At the revPBE level, Gd3AlC [Pm-3m] (+1% biaxial strain in the (001) plane, other dimensions held) shows a largest local magnetic moment (spin contribution) of 7.212 μ_B.
At the PBE level, the zirconium nickel zinc germanide Zr₂Ni₂ZnGe [Amm2] shows a net magnetic moment μ of 0.14 μB/atom.
According to r²SCAN, NbTa [Cmmm] has a density of electronic states g(E) within roughly 0.2 eV on either side of the Fermi level of 1.304 states/eV per atom and a ⟨vF⟩ of 5.697 10⁵ m/s.
At the PBEsol level, Ni₃PtGeSi₃ [Pm] ((010) biaxial strain, ε = +1.2%) shows a calculated E_gap of 0.00 eV.
According to LDA, the cerium yttrium cobalt silicide CeYCo₄Si₄ [C2/m] has a heat of formation of -0.88 eV/atom.
According to LDA, YSc2Ga2N5 [Imm2] has a calculated min. direct gap of 0.904 eV.
According to HSEsol, an isolated sheet of Sc₂SeTe₂ has an ionization potential (IP) of 5.56 eV.
According to PBE+D3(BJ), the hafnium zirconium titanium telluride HfZrTiTe₆ [P3m1] has a density of 7.330 g/cm3, an avg. NN distance rNN of 2.836 angstrom, a cell length a of 3.816 angstrom, a c-axis lattice parameter of 19.46 angstrom and a mean Te-site bond distance (CN = 3) of 2.836 angstrom.
At the PBEsol level, Pb2Ge3Si3 [Cm] (remark: doubtful) shows a density of electronic states g(E) within roughly 0.2 eV on either side of the Fermi level of 0.069 states/eV per atom.
According to PW91, Li2MnV3O8 [R3m] (at 2 GPa) has a me* of 1.69 m_e.
According to r²SCAN, the potassium tantalum oxide KTaO₃ [Pm3̄m] (uniaxially strained by -3% along [111]) has an elastic strain energy of 10.10 meV/atom and an applied uniaxial stress (σ > 0 for tension) of -8.470 GPa.
According to PBEsol, the copper indium gallium sulfide Cu₂InGaS₄ [I4̄] (constrained to the Cu₂InGaSe₄ lattice) has an avg. NN distance rNN of 2.429 angstrom and a mean S-site bond distance (CN = 4) of 2.454 angstrom.
According to PBEsol, the tantalum niobium silicide Ta₂NbSi₆ [C222] has a volume of 14.4 A^3/atom.
At the LDA level, CsPb2I5 [I4/mcm] (remark: doubtful) shows a me* of 0.35 m_e.
According to rSCAN, defect chalcopyrite Al₂CdTe₄ has an orientationally averaged effective hole mass (harmonic average) of 0.309 m_e.
According to LAK, an isolated sheet of platinum selenide PtSe₂ (uniaxially strained in-plane by +1%, normal to a shortest lattice vector, remaining dimensions unchanged) has an electron affinity of 4.39 eV.